Computed values

crystal & space group & case & functional & remark & density of states within about 0.4 eV of the Fermi energy [states/eV per atom] \\
\hline
hR3-CaSi$_2$ & - & neutral Si vacancy defect (Vac$_{Si}$), 48-atom simulation cell, -1.2% equibiaxial strain parallel to (0001) & PBE & doubtful: the average over energy may be far from the value at the Fermi level itself, and can even change the other way & 0.283 \\
TiIrO$_4$ & Cmmm & - & vdW-DF & - & 0.370 \\